First-principles data

Crystal  Symmetry  Case  Functional  Remark  ⟨d⟩ from the Br site to its 6 NNs [angstrom]
K10N3Br  P-6m2  -  DFT (PBEsol)  doubtful  3.914
LiNiO₆Br  P312  lattice parameters set to LiNiO₆I values  DFT (PBE)  doubtful  1.843